Calculated properties

## AuCdSn2, (10-10) film, about 12 Å thick (on the ordered crystal's own axes), with Sb for the outermost Sn
DFT (PBE) results
work function: 4.38 eV

## HfTiN2Cl2 (Pmm2), sheet, 2 layers
PBE+D3(BJ) results
remark: doubtful
electron affinity: 5.02 eV

## Ta4As3P (No. 5), Sb at the As position (Sb_As) (site 2 of 2), 1 in 12
DFT (r2SCAN) results
substitution energy: 1.82 eV

## Cd2PI (No. 160)
HSE06@PBE results
calculated smallest direct gap: 0.832 eV